Calculated properties

Compound  Symmetry  System  Functional  Remark  Electron effective mass m* [m0]
FeHf2PtSb2  I-42d  +2.4% biaxial strain parallel to (001)  r²SCAN  doubtful: two programs disagree under PBEsol  3.01